{"formula": "YAl2", "sg": "Fd-3m, #227", "case": "off-stoichiometric, +0.2 at.% Y", "xc": "RPBE + dilute-defect thermodynamics", "remark": "the same calculation in r2SCAN missed its lab check on diffusion in compounds", "Q_eff (E_f + Em) for diffusion via Al vacancies at 300 °C [eV]": 1.74, "Q_eff (E_f + Em) for diffusion via Y vacancies at 300 °C [eV]": 3.33, "Ea = E_f + Em for diffusion mediated by Al antisite-vacancy pairs at 300 °C, effective value [eV]": 7.54, "Ea = E_f + Em for diffusion mediated by Y antisite-vacancy pairs at 300 °C, effective value [eV]": 1.78, "effective diffusion activation energy at 300 °C, divacancy mechanism, including formation and migration terms [eV]": 4.24, "effective activation energy for diffusion via the Al interstitial at 300 °C (formation + migration) [eV]": 4.37}
{"formula": "Al3Pt2", "sg": "P-3m1, #164", "case": "off-stoichiometric, +0.2 at.% Pt", "xc": "RPBE + dilute-defect thermodynamics", "remark": "the same calculation in r2SCAN missed its lab check on diffusion in compounds", "effective activation energy of Al vacancy diffusion along the c axis at 300 °C (formation + migration) [eV]": 1.68, "Q_eff (Al interstitial, ∥ c, 300 °C), formation plus migration [eV]": 2.82}
{"formula": "NiAl3", "sg": "Pnma, #62", "case": "off-stoichiometric, +0.2 at.% Al", "xc": "r2SCAN + dilute-defect thermodynamics", "remark": "this method missed its lab check on diffusion in compounds", "Q_eff for Al vacancy-mediated diffusion, ∥ b, 300 °C (E_f + Em) [eV]": 2.44, "Q_eff for Ni vacancy-mediated diffusion, ∥ b, 300 °C (E_f + Em) [eV]": 2.40, "effective activation energy for diffusion via Al interstitials along the b axis at 300 °C (formation + migration) [eV]": 2.14, "effective activation energy for diffusion via Ni interstitials along the b axis at 300 °C (formation + migration) [eV]": 3.12}
{"formula": "AlZr", "sg": "Cmcm, #63", "case": "off-stoichiometric, +0.2 at.% Al", "xc": "PBEsol + dilute-defect thermodynamics", "remark": "the same calculation in r2SCAN missed its lab check on diffusion in compounds", "effective activation energy of Al vacancy diffusion along the c axis at 300 °C (formation + migration) [eV]": 3.71, "effective activation energy of Zr vacancy diffusion along the c axis at 300 °C (formation + migration) [eV]": 3.84, "Q_eff ∥ c (300 °C, Al antisite-vacancy pair, formation + migration) [eV]": 3.56, "Q_eff ∥ c (300 °C, Zr antisite-vacancy pair, formation + migration) [eV]": 5.54, "Q_eff (Al interstitial, ∥ c, 300 °C), formation plus migration [eV]": 3.14, "Q_eff (Zr interstitial, ∥ c, 300 °C), formation plus migration [eV]": 4.69}
{"formula": "zirconium trialuminide", "sg": "I4/mmm, #139", "case": "Al-rich by 0.2 at.%, D0_23 phase", "xc": "RPBE + dilute-defect thermodynamics", "remark": "the same calculation in r2SCAN missed its lab check on diffusion in compounds", "Q_eff(V_Al, ⟂ c, 300 °C) = E_f + Em [eV]": 2.79, "Q_eff(V_Zr, ⟂ c, 300 °C) = E_f + Em [eV]": 3.33, "Ea = E_f + Em for diffusion in the ab plane mediated by Zr antisite-vacancy pairs at 300 °C, effective value [eV]": 6.18, "basal-plane apparent activation energy for diffusion by the Al interstitial mechanism at 300 °C, formation plus migration [eV]": 2.45, "basal-plane apparent activation energy for diffusion by the Zr interstitial mechanism at 300 °C, formation plus migration [eV]": 6.43}
{"formula": "Al3Ru2", "sg": "I4/mmm, #139", "case": "off-stoichiometric, +0.2 at.% Ru", "xc": "PBEsol + dilute-defect thermodynamics", "remark": "the same calculation in r2SCAN missed its lab check on diffusion in compounds; a lower path may exist; uses lower magnetic states in which it wasn't relaxed", "effective activation energy of Al vacancy diffusion along the c axis at 300 °C (formation + migration) [eV]": 3.50, "effective activation energy of Ru vacancy diffusion along the c axis at 300 °C (formation + migration) [eV]": 9.66, "Q_eff ∥ c (300 °C, Ru antisite-vacancy pair, formation + migration) [eV]": 3.49, "effective diffusion activation energy parallel to c at 300 °C, divacancy mechanism, including formation and migration terms [eV]": 6.30, "Q_eff (Al interstitial, ∥ c, 300 °C), formation plus migration [eV]": 7.72, "Q_eff (Ru interstitial, ∥ c, 300 °C), formation plus migration [eV]": 5.36}
{"formula": "Al3Os2", "sg": "I4/mmm, #139", "case": "off-stoichiometric, +0.2 at.% Os", "xc": "r2SCAN + dilute-defect thermodynamics", "remark": "this method missed its lab check on diffusion in compounds; uses lower magnetic states in which it wasn't relaxed", "effective activation energy of Al vacancy diffusion along the c axis at 300 °C (formation + migration) [eV]": 4.21}
{"formula": "AlCu", "sg": "C2/m, #12", "case": "0.2 at.% Al-rich, unit cell with β = 125°", "xc": "r2SCAN + dilute-defect thermodynamics", "remark": "this method missed its lab check on diffusion in compounds", "Q_eff for Al vacancy-mediated diffusion, ∥ b, 300 °C (E_f + Em) [eV]": 2.01, "Q_eff for Cu vacancy-mediated diffusion, ∥ b, 300 °C (E_f + Em) [eV]": 1.62, "effective activation energy for diffusion via Al interstitials along the b axis at 300 °C (formation + migration) [eV]": 1.57, "effective activation energy for diffusion via Cu interstitials along the b axis at 300 °C (formation + migration) [eV]": 2.14}
{"formula": "titanium trialuminide", "sg": "I4/mmm, #139", "case": "tetragonal D0_22, Ti excess of 0.2 at.%", "xc": "PBEsol + dilute-defect thermodynamics", "remark": "the same calculation in r2SCAN missed its lab check on diffusion in compounds", "Q_eff(V_Al, ⟂ c, 300 °C) = E_f + Em [eV]": 2.80, "Q_eff(V_Ti, ⟂ c, 300 °C) = E_f + Em [eV]": 5.15, "Ea = E_f + Em for diffusion in the ab plane mediated by Al antisite-vacancy pairs at 300 °C, effective value [eV]": 7.95, "Ea = E_f + Em for diffusion in the ab plane mediated by Ti antisite-vacancy pairs at 300 °C, effective value [eV]": 3.06, "total effective activation energy for diffusion perpendicular to the c axis by vacancy pairs (divacancies) at 300 °C, formation plus migration [eV]": 5.45, "basal-plane apparent activation energy for diffusion by the Al interstitial mechanism at 300 °C, formation plus migration [eV]": 3.69}
{"formula": "Mo3Al8", "sg": "C2/m, #12", "case": "0.2 at.% Mo-rich, unit cell with β = 101°", "xc": "RPBE + dilute-defect thermodynamics", "remark": "the same calculation in r2SCAN missed its lab check on diffusion in compounds", "effective activation energy of Al vacancy diffusion along the c axis at 300 °C (formation + migration) [eV]": 2.50, "Q_eff (Al interstitial, ∥ c, 300 °C), formation plus migration [eV]": 5.29}
{"formula": "niobium trialuminide", "sg": "I4/mmm, #139", "case": "tetragonal D0_22, Nb excess of 0.2 at.%", "xc": "r2SCAN + dilute-defect thermodynamics", "remark": "this method missed its lab check on diffusion in compounds", "effective activation energy of Al vacancy diffusion along the c axis at 300 °C (formation + migration) [eV]": 2.94, "Q_eff ∥ c (300 °C, Al antisite-vacancy pair, formation + migration) [eV]": 13.74, "Q_eff (Al interstitial, ∥ c, 300 °C), formation plus migration [eV]": 5.93}
{"formula": "HfAl", "sg": "Cmcm", "case": "0.2 at.% excess Al", "xc": "r2SCAN + dilute-defect thermodynamics", "remark": "this method missed its lab check on diffusion in compounds; a lower path may exist", "Q_eff for Al vacancy-mediated diffusion, ∥ b, 300 °C (E_f + Em) [eV]": 8.41, "Q_eff for Hf vacancy-mediated diffusion, ∥ b, 300 °C (E_f + Em) [eV]": 4.61, "Ea = E_f + Em for diffusion along [010] mediated by Al antisite-vacancy pairs at 300 °C, effective value [eV]": 4.27, "Ea = E_f + Em for diffusion along [010] mediated by Hf antisite-vacancy pairs at 300 °C, effective value [eV]": 7.83, "effective activation energy for divacancy-mediated diffusion along the b axis at 300 °C (formation + migration) [eV]": 7.03, "effective activation energy for diffusion via Hf interstitials along the b axis at 300 °C (formation + migration) [eV]": 6.65}